Relaxed structures from a DFT study of Al(N(CH3)2)3 adsorbed on Al-terminated θ-CuAl2(001) precovered with 15.9 Al per nm²

They can include metastable forms and reference structures, such as a clean host or a free molecule. Learned potentials proposed many of the starting structures, and made any amorphous part.

A slab (Al110C6Cu30H18N3), relaxed in rev-vdW-DF2 with the first 60 atoms held:
167
Lattice="13.5152 0 0 0 13.5152 0 0 0 30" pbc="T T F"
Al 2.275 0.068 6
Al 5.474 0.428 6
Al 13.447 2.275 6
Al 3.131 2.635 6
Al 7.681 2.771 6
Al 10.88 3.131 6
Al 5.338 4.978 6
Al 8.537 5.338 6
Al 13.087 5.474 6
Al 2.771 5.834 6
Al 10.744 7.681 6
Al 0.428 8.041 6
Al 4.978 8.177 6
Al 8.177 8.537 6
Al 2.635 10.384 6
Al 5.834 10.744 6
Al 10.384 10.88 6
Al 0.068 11.24 6
Al 8.041 13.087 6
Al 11.24 13.447 6
Cu 0 0 7.218
Cu 9.461 1.352 7.218
Cu 5.406 2.703 7.218
Cu 1.352 4.055 7.218
Cu 10.812 5.406 7.218
Cu 6.758 6.758 7.218
Cu 2.703 8.109 7.218
Cu 12.164 9.461 7.218
Cu 8.109 10.812 7.218
Cu 4.055 12.164 7.218
Al 3.987 0.924 8.435
Al 7.186 1.284 8.435
Al 11.736 1.419 8.435
Al 1.419 1.779 8.435
Al 9.393 3.627 8.435
Al 12.591 3.987 8.435
Al 3.627 4.122 8.435
Al 6.826 4.482 8.435
Al 1.284 6.33 8.435
Al 4.482 6.69 8.435
Al 9.033 6.826 8.435
Al 12.232 7.186 8.435
Al 6.69 9.033 8.435
Al 9.889 9.393 8.435
Al 0.924 9.529 8.435
Al 4.122 9.889 8.435
Al 12.096 11.736 8.435
Al 1.779 12.096 8.435
Al 6.33 12.232 8.435
Al 9.529 12.591 8.435
Cu 0 0 9.653
Cu 9.461 1.352 9.653
Cu 5.406 2.703 9.653
Cu 1.352 4.055 9.653
Cu 10.812 5.406 9.653
Cu 6.758 6.758 9.653
Cu 2.703 8.109 9.653
Cu 12.164 9.461 9.653
Cu 8.109 10.812 9.653
Cu 4.055 12.164 9.653
Al 2.293 0.087 10.842
Al 5.457 0.449 10.835
Al 7.701 2.797 10.808
Al 10.92 3.095 10.786
Al 5.314 4.969 10.805
Al 13.084 5.495 10.803
Al 2.757 5.827 10.792
Al 10.719 7.686 10.828
Al 0.399 8.042 10.795
Al 4.978 8.21 10.796
Al 8.207 8.522 10.832
Al 2.658 10.391 10.827
Al 5.834 10.74 10.804
Al 10.361 10.854 10.842
Al 0.108 11.244 10.776
Al 8.062 13.105 10.814
Al 11.227 13.406 10.776
Al 0.01 2.24 10.854
Al 3.119 2.627 10.851
Al 8.543 5.35 10.862
Cu 9.504 1.323 12.105
Cu 5.378 2.705 12.111
Cu 1.353 4.082 12.13
Cu 10.79 5.379 12.128
Cu 6.741 6.74 12.141
Cu 2.668 8.139 12.128
Cu 12.115 9.461 12.12
Cu 8.127 10.848 12.144
Cu 4.083 12.134 12.145
Cu 0.063 13.51 12.129
Al 4.363 6.582 12.933
Al 11.986 11.792 12.944
Al 12.568 3.837 12.952
Al 6.602 9.067 12.998
Al 0.926 9.693 12.958
Al 6.411 12.434 12.96
Al 11.737 1.337 13.097
Al 7.317 1.4 13.146
Al 6.884 4.454 13.124
Al 1.17 6.409 13.065
Al 12.123 7.202 13.134
Al 3.888 0.917 13.216
Al 9.424 3.578 13.165
Al 1.429 1.858 13.323
Al 3.544 4.038 13.284
Al 9.029 6.822 13.254
Al 9.81 9.382 13.291
Al 4.011 9.855 13.296
Al 1.873 12.189 13.263
Al 9.455 12.642 13.377
Al 5.442 2.608 14.653
Al 6.442 6.844 14.719
Al 12.214 9.58 14.722
Al 4.407 12.142 14.743
Al 0.026 -0.001 14.772
Al 1.075 4.329 14.834
Al 11.131 5.108 14.835
Al 7.777 10.829 14.771
Al 2.368 8.212 14.905
Al 9.843 1.295 15.107
Al 6.716 0.074 15.428
Al 12.214 2.683 15.424
Al 7.96 3.094 15.422
Al 3.673 5.948 15.379
Al 0.911 10.717 15.435
Al 13.44 6.855 15.497
Al 10.594 7.627 15.542
Al 5.681 9.34 15.513
Al 11.399 12.291 15.479
Al 8.665 5.704 15.751
Al 3.363 3.417 16.1
Al 9.96 10.154 16.11
Al 1.145 1.935 16.232
Al 2.229 12.851 16.241
Al 4.34 0.872 16.349
Al 5.955 4.723 16.304
Al 3.391 10.246 16.396
Al 8.019 8.339 16.515
Al 8.948 12.656 16.511
H 10.349 4.322 18.085
Al 7.961 5.98 18.243
N 6.208 5.029 18.265
H 4.768 6.604 18.305
H 7.276 3.195 18.549
N 7.823 7.943 18.493
H 5.742 8.423 18.493
H 5.509 3.083 18.806
H 9.933 7.9 18.842
H 4.16 5.032 18.868
C 5.036 5.704 18.875
C 6.399 3.72 18.956
C 6.646 8.626 19.081
H 9.156 9.489 19.123
H 6.801 9.719 19.078
C 10.191 4.395 19.174
C 9.034 8.397 19.233
N 9.067 5.257 19.476
H 10.042 3.362 19.558
H 11.135 4.773 19.62
H 5.246 5.986 19.921
H 6.555 3.87 20.036
H 6.481 8.304 20.124
H 8.946 8.156 20.305
C 8.839 5.38 20.899
H 7.965 6.021 21.111
H 8.646 4.396 21.38
H 9.709 5.825 21.427

A slab (Al110C6Cu30H18N3), relaxed in rev-vdW-DF2 with the first 60 atoms held:
167
Lattice="13.5152 0 0 0 13.5152 0 0 0 30" pbc="T T F"
Al 2.275 0.068 6
Al 5.474 0.428 6
Al 13.447 2.275 6
Al 3.131 2.635 6
Al 7.681 2.771 6
Al 10.88 3.131 6
Al 5.338 4.978 6
Al 8.537 5.338 6
Al 13.087 5.474 6
Al 2.771 5.834 6
Al 10.744 7.681 6
Al 0.428 8.041 6
Al 4.978 8.177 6
Al 8.177 8.537 6
Al 2.635 10.384 6
Al 5.834 10.744 6
Al 10.384 10.88 6
Al 0.068 11.24 6
Al 8.041 13.087 6
Al 11.24 13.447 6
Cu 0 0 7.218
Cu 9.461 1.352 7.218
Cu 5.406 2.703 7.218
Cu 1.352 4.055 7.218
Cu 10.812 5.406 7.218
Cu 6.758 6.758 7.218
Cu 2.703 8.109 7.218
Cu 12.164 9.461 7.218
Cu 8.109 10.812 7.218
Cu 4.055 12.164 7.218
Al 3.987 0.924 8.435
Al 7.186 1.284 8.435
Al 11.736 1.419 8.435
Al 1.419 1.779 8.435
Al 9.393 3.627 8.435
Al 12.591 3.987 8.435
Al 3.627 4.122 8.435
Al 6.826 4.482 8.435
Al 1.284 6.33 8.435
Al 4.482 6.69 8.435
Al 9.033 6.826 8.435
Al 12.232 7.186 8.435
Al 6.69 9.033 8.435
Al 9.889 9.393 8.435
Al 0.924 9.529 8.435
Al 4.122 9.889 8.435
Al 12.096 11.736 8.435
Al 1.779 12.096 8.435
Al 6.33 12.232 8.435
Al 9.529 12.591 8.435
Cu 0 0 9.653
Cu 9.461 1.352 9.653
Cu 5.406 2.703 9.653
Cu 1.352 4.055 9.653
Cu 10.812 5.406 9.653
Cu 6.758 6.758 9.653
Cu 2.703 8.109 9.653
Cu 12.164 9.461 9.653
Cu 8.109 10.812 9.653
Cu 4.055 12.164 9.653
Al 7.683 2.772 10.788
Al 10.938 3.109 10.791
Al 5.325 4.963 10.842
Al 8.508 5.325 10.797
Al 13.089 5.488 10.793
Al 2.775 5.816 10.775
Al 0.399 8.025 10.797
Al 4.976 8.2 10.79
Al 8.191 8.521 10.816
Al 2.622 10.411 10.798
Al 5.829 10.736 10.784
Al 10.375 10.895 10.792
Al 0.085 11.243 10.789
Al 8.045 13.108 10.823
Al 11.237 13.434 10.786
Al 2.28 0.088 10.85
Al 5.441 0.46 10.854
Al 0.004 2.259 10.863
Al 3.128 2.624 10.861
Al 10.746 7.662 10.875
Cu 9.507 1.303 12.138
Cu 1.363 4.056 12.112
Cu 10.789 5.429 12.136
Cu 6.685 6.735 12.138
Cu 2.678 8.179 12.105
Cu 8.109 10.872 12.129
Cu 4.032 12.151 12.142
Cu 0.018 13.511 12.125
Cu 5.409 2.716 12.159
Cu 12.111 9.395 12.156
Al 9.277 3.634 12.94
Al 11.976 11.763 12.936
Al 6.353 12.401 12.947
Al 11.773 1.474 13.044
Al 12.571 3.996 13.04
Al 1.2 6.4 13.01
Al 4.296 6.572 12.952
Al 0.9 9.668 12.975
Al 7.298 1.353 13.137
Al 8.968 6.786 13.149
Al 6.723 9.03 13.069
Al 9.783 9.355 13.098
Al 4.206 9.854 13.11
Al 3.907 0.92 13.276
Al 1.429 1.8 13.284
Al 3.58 4 13.303
Al 6.761 4.551 13.287
Al 1.817 12.181 13.278
Al 12.147 7.139 13.378
Al 9.446 12.592 13.382
Al 13.429 0.018 14.756
Al 5.564 2.582 14.751
Al 1.205 4.184 14.753
Al 10.693 5.077 14.825
Al 6.221 6.857 14.842
Al 2.587 8.381 14.796
Al 12.053 9.576 14.759
Al 4.342 12.077 14.757
Al 9.757 1.398 14.927
Al 7.705 10.949 14.852
Al 8.413 8.379 15.239
Al 6.626 0.057 15.415
Al 12.174 2.773 15.42
Al 8.243 3.498 15.39
Al 3.482 5.897 15.418
Al 0.855 10.654 15.425
Al 5.54 9.407 15.493
Al 11.351 12.187 15.463
Al 0.664 6.66 15.616
Al 11.646 7.263 16.062
Al 1.108 1.916 16.211
Al 3.425 3.371 16.212
Al 2.124 12.847 16.2
Al 4.272 0.827 16.331
Al 5.968 4.695 16.326
Al 8.522 5.994 16.323
Al 9.915 10.139 16.407
Al 8.938 12.778 16.396
Al 3.303 10.325 16.594
N 8.857 6.378 18.257
Al 10.417 7.642 18.284
N 9.993 9.614 18.313
H 10.251 4.768 18.447
H 7.158 7.665 18.372
H 12.1 9.954 18.446
H 7.87 9.693 18.519
H 8.541 4.321 18.748
H 13.197 7.049 18.834
C 9.305 5.105 18.898
H 6.865 6.006 18.941
C 7.605 6.825 18.923
C 11.173 10.272 18.948
H 11.085 11.369 18.86
C 8.771 10.033 19.048
H 8.722 11.134 19.119
N 11.345 7.299 19.812
C 12.781 7.11 19.852
H 9.468 5.244 19.977
H 7.798 7.135 19.965
H 11.245 9.999 20.013
H 8.771 9.623 20.073
H 13.058 6.175 20.382
H 13.3 7.943 20.378
C 10.784 7.359 21.143
H 9.693 7.514 21.117
H 10.969 6.426 21.718
H 11.216 8.188 21.748

A slab (Al110C6Cu30H18N3), relaxed in rev-vdW-DF2 with the first 60 atoms held:
167
Lattice="13.5152 0 0 0 13.5152 0 0 0 30" pbc="T T F"
Al 2.275 0.068 6
Al 5.474 0.428 6
Al 13.447 2.275 6
Al 3.131 2.635 6
Al 7.681 2.771 6
Al 10.88 3.131 6
Al 5.338 4.978 6
Al 8.537 5.338 6
Al 13.087 5.474 6
Al 2.771 5.834 6
Al 10.744 7.681 6
Al 0.428 8.041 6
Al 4.978 8.177 6
Al 8.177 8.537 6
Al 2.635 10.384 6
Al 5.834 10.744 6
Al 10.384 10.88 6
Al 0.068 11.24 6
Al 8.041 13.087 6
Al 11.24 13.447 6
Cu 0 0 7.218
Cu 9.461 1.352 7.218
Cu 5.406 2.703 7.218
Cu 1.352 4.055 7.218
Cu 10.812 5.406 7.218
Cu 6.758 6.758 7.218
Cu 2.703 8.109 7.218
Cu 12.164 9.461 7.218
Cu 8.109 10.812 7.218
Cu 4.055 12.164 7.218
Al 3.987 0.924 8.435
Al 7.186 1.284 8.435
Al 11.736 1.419 8.435
Al 1.419 1.779 8.435
Al 9.393 3.627 8.435
Al 12.591 3.987 8.435
Al 3.627 4.122 8.435
Al 6.826 4.482 8.435
Al 1.284 6.33 8.435
Al 4.482 6.69 8.435
Al 9.033 6.826 8.435
Al 12.232 7.186 8.435
Al 6.69 9.033 8.435
Al 9.889 9.393 8.435
Al 0.924 9.529 8.435
Al 4.122 9.889 8.435
Al 12.096 11.736 8.435
Al 1.779 12.096 8.435
Al 6.33 12.232 8.435
Al 9.529 12.591 8.435
Cu 0 0 9.653
Cu 9.461 1.352 9.653
Cu 5.406 2.703 9.653
Cu 1.352 4.055 9.653
Cu 10.812 5.406 9.653
Cu 6.758 6.758 9.653
Cu 2.703 8.109 9.653
Cu 12.164 9.461 9.653
Cu 8.109 10.812 9.653
Cu 4.055 12.164 9.653
Al 2.276 0.086 10.788
Al 5.519 0.424 10.77
Al 3.119 2.668 10.819
Al 7.689 2.802 10.783
Al 10.928 3.108 10.798
Al 8.519 5.366 10.848
Al 13.06 5.469 10.83
Al 2.767 5.819 10.819
Al 0.387 8.007 10.771
Al 4.976 8.203 10.798
Al 8.197 8.516 10.843
Al 2.668 10.381 10.844
Al 5.824 10.726 10.798
Al 10.378 10.86 10.825
Al 0.128 11.235 10.764
Al 8.062 13.092 10.795
Al 11.251 13.426 10.806
Al 13.481 2.278 10.855
Al 5.333 4.959 10.859
Al 10.717 7.678 10.854
Cu 9.49 1.308 12.094
Cu 5.412 2.714 12.143
Cu 10.763 5.435 12.118
Cu 2.672 8.153 12.143
Cu 12.1 9.431 12.124
Cu 8.125 10.833 12.128
Cu 4.061 12.121 12.129
Cu 0.061 0.047 12.152
Cu 1.332 4.071 12.174
Cu 6.71 6.712 12.16
Al 3.853 0.958 12.887
Al 9.293 3.617 12.939
Al 1.093 6.427 13.031
Al 4.342 6.633 12.983
Al 6.598 9.067 13.014
Al 0.871 9.592 12.972
Al 12.131 11.752 12.974
Al 6.365 12.385 12.954
Al 7.277 1.36 13.126
Al 12.514 3.927 13.087
Al 1.81 12.08 13.136
Al 9.608 12.546 13.119
Al 11.726 1.353 13.167
Al 3.614 4.072 13.245
Al 1.283 1.887 13.346
Al 6.754 4.461 13.341
Al 8.941 6.805 13.323
Al 12.029 7.224 13.299
Al 9.803 9.353 13.274
Al 4.048 9.897 13.37
Al 7.904 10.967 14.744
Al 5.454 2.424 14.824
Al 10.738 5.222 14.769
Al 6.366 6.834 14.779
Al 12.161 9.604 14.776
Al 4.298 12.319 14.764
Al 9.524 1.132 14.896
Al 1.296 4.37 14.853
Al 2.37 8.156 14.886
Al 0.139 13.364 14.896
Al 3.012 1.191 15.285
Al 6.662 0.024 15.393
Al 11.601 2.813 15.437
Al 8.411 3.442 15.422
Al 3.67 5.887 15.429
Al 0.936 10.692 15.381
Al 11.237 12.429 15.357
Al 0.047 6.738 15.547
Al 8.347 8.451 15.539
Al 5.815 9.412 15.552
Al 0.538 2.193 16.18
Al 6.107 4.64 16.241
Al 11.033 7.537 16.199
Al 8.626 5.968 16.293
Al 3.466 10.191 16.289
Al 10.087 10.213 16.366
Al 3.521 3.464 16.474
Al 2.285 12.602 16.621
Al 8.868 12.669 16.668
H 4.979 1.547 18.226
Al 1.766 1.733 18.403
N 3.376 2.943 18.398
H 0.004 12.992 18.499
N 2.129 13.247 18.483
H 4.232 13.093 18.828
C 4.659 2.372 18.881
H 12.522 2.426 18.933
H 5.455 3.137 18.865
H 2.11 4.599 18.868
H 3.867 4.927 19.019
H 0.933 11.551 19.012
C 0.887 12.653 19.064
C 3.075 4.176 19.184
C 3.286 12.798 19.302
H 3.287 11.698 19.398
H 4.562 1.998 19.915
N 0.842 2.116 19.925
C 12.927 2.343 19.954
H 0.765 12.959 20.115
H 3.018 3.954 20.26
H 3.238 13.23 20.316
H 12.379 1.521 20.467
H 12.671 3.281 20.491
H 2.482 1.856 21.237
C 1.393 2.028 21.259
H 1.22 2.956 21.845
H 0.945 1.198 21.851

A slab (Al110C6Cu30H18N3), relaxed in rev-vdW-DF2 with the first 60 atoms held:
167
Lattice="13.5152 0 0 0 13.5152 0 0 0 30" pbc="T T F"
Al 2.275 0.068 6
Al 5.474 0.428 6
Al 13.447 2.275 6
Al 3.131 2.635 6
Al 7.681 2.771 6
Al 10.88 3.131 6
Al 5.338 4.978 6
Al 8.537 5.338 6
Al 13.087 5.474 6
Al 2.771 5.834 6
Al 10.744 7.681 6
Al 0.428 8.041 6
Al 4.978 8.177 6
Al 8.177 8.537 6
Al 2.635 10.384 6
Al 5.834 10.744 6
Al 10.384 10.88 6
Al 0.068 11.24 6
Al 8.041 13.087 6
Al 11.24 13.447 6
Cu 0 0 7.218
Cu 9.461 1.352 7.218
Cu 5.406 2.703 7.218
Cu 1.352 4.055 7.218
Cu 10.812 5.406 7.218
Cu 6.758 6.758 7.218
Cu 2.703 8.109 7.218
Cu 12.164 9.461 7.218
Cu 8.109 10.812 7.218
Cu 4.055 12.164 7.218
Al 3.987 0.924 8.435
Al 7.186 1.284 8.435
Al 11.736 1.419 8.435
Al 1.419 1.779 8.435
Al 9.393 3.627 8.435
Al 12.591 3.987 8.435
Al 3.627 4.122 8.435
Al 6.826 4.482 8.435
Al 1.284 6.33 8.435
Al 4.482 6.69 8.435
Al 9.033 6.826 8.435
Al 12.232 7.186 8.435
Al 6.69 9.033 8.435
Al 9.889 9.393 8.435
Al 0.924 9.529 8.435
Al 4.122 9.889 8.435
Al 12.096 11.736 8.435
Al 1.779 12.096 8.435
Al 6.33 12.232 8.435
Al 9.529 12.591 8.435
Cu 0 0 9.653
Cu 9.461 1.352 9.653
Cu 5.406 2.703 9.653
Cu 1.352 4.055 9.653
Cu 10.812 5.406 9.653
Cu 6.758 6.758 9.653
Cu 2.703 8.109 9.653
Cu 12.164 9.461 9.653
Cu 8.109 10.812 9.653
Cu 4.055 12.164 9.653
Al 10.935 3.101 10.748
Al 2.29 0.095 10.84
Al 5.473 0.437 10.825
Al 13.508 2.265 10.849
Al 7.686 2.804 10.787
Al 5.324 4.966 10.806
Al 13.072 5.51 10.784
Al 2.764 5.824 10.802
Al 10.724 7.69 10.849
Al 0.399 8.062 10.802
Al 4.963 8.204 10.791
Al 2.652 10.387 10.844
Al 5.817 10.726 10.784
Al 0.108 11.238 10.795
Al 8.064 13.074 10.825
Al 11.223 13.383 10.774
Al 3.13 2.643 10.856
Al 8.534 5.391 10.866
Al 8.199 8.521 10.857
Al 10.357 10.817 10.863
Cu 0.03 0.041 12.122
Cu 9.48 1.267 12.095
Cu 5.399 2.706 12.145
Cu 10.763 5.415 12.111
Cu 6.721 6.766 12.127
Cu 2.661 8.128 12.134
Cu 12.141 9.437 12.124
Cu 4.061 12.132 12.109
Cu 1.361 4.089 12.17
Cu 8.1 10.807 12.157
Al 9.358 3.569 12.947
Al 12.023 11.773 12.941
Al 11.696 1.419 13.034
Al 12.529 3.922 12.98
Al 1.056 6.442 12.996
Al 4.349 6.562 12.962
Al 6.502 9.086 13.012
Al 6.354 12.368 12.973
Al 7.297 1.352 13.114
Al 6.844 4.496 13.136
Al 0.939 9.676 13.092
Al 3.924 0.901 13.154
Al 1.835 12.204 13.215
Al 1.41 1.871 13.308
Al 3.59 4.002 13.314
Al 8.978 6.836 13.34
Al 11.994 7.215 13.285
Al 9.83 9.339 13.305
Al 3.933 9.927 13.325
Al 9.48 12.549 13.335
Al 5.575 2.584 14.744
Al 6.459 6.867 14.7
Al 12.263 9.54 14.739
Al 13.377 0.142 14.766
Al 1.065 4.347 14.816
Al 10.801 5.141 14.753
Al 2.565 8.024 14.822
Al 7.793 10.778 14.778
Al 4.436 12.167 14.867
Al 9.659 1.193 15.014
Al 8.257 3.411 15.331
Al 11.892 2.764 15.351
Al 3.848 5.755 15.425
Al 6.855 13.51 15.369
Al 2.417 0.354 15.456
Al 0.116 6.862 15.499
Al 0.78 11.122 15.491
Al 11.434 12.119 15.489
Al 5.516 9.341 15.561
Al 3.196 3.15 16.024
Al 8.646 6.025 16.056
Al 11.083 7.459 16.125
Al 10.002 9.955 16.133
Al 3.168 10.253 16.211
Al 6.152 4.699 16.324
Al 0.691 2.162 16.427
Al 7.837 8.503 16.485
Al 9.026 12.538 16.523
Al 4.705 0.86 16.6
N 5.904 4.434 18.279
Al 4.324 3.203 18.378
H 4.517 6.063 18.408
H 6.972 1.191 18.535
N 4.84 1.273 18.542
H 7.607 3.162 18.475
H 1.829 4.635 18.69
H 6.223 6.505 18.711
H 2.754 0.896 18.838
C 5.455 5.728 18.877
C 7.145 4.02 18.98
H 7.88 4.844 18.975
C 6.125 0.821 19.127
H 3.815 12.989 19.087
H 6.18 13.234 19.122
C 3.724 0.564 19.237
C 2.136 4.49 19.739
N 3.325 3.666 19.817
H 6.933 3.755 20.03
H 5.281 5.615 19.958
H 6.232 1.166 20.17
H 2.292 5.497 20.186
H 3.742 0.775 20.318
H 1.281 4.029 20.275
H 4.662 2.836 21.229
C 3.746 3.448 21.184
H 3.963 4.4 21.718
H 2.969 2.923 21.78
